Computed values

[LAK on r2SCAN geometries] amorphous InGaZnO4 cooled from the melt at 3 K/ps, O atom (bonded to 1 In and 2 Ga at 1.84 to 2.32 Å), quenched structure 8, no defects (remark: such values missed their lab check; a learned potential made the glass): electric quadrupole coupling constant C_Q of the O-17 nucleus = 3.87 MHz